{"compound": "FeTa2S6", "space_group": "C2/m, monoclinic", "method": "r2SCAN+rVV10", "3d-projected electron count per Fe site in the occupied bands": 6.5, "occupied Fe 3d band center relative to the Fermi level [eV]": -3.37, "5d-projected electron count per Ta site in the occupied bands": 3.7, "3p-projected electron count per S site in the occupied bands": 4.4, "occupied S 3p band center relative to the Fermi level [eV]": -3.68}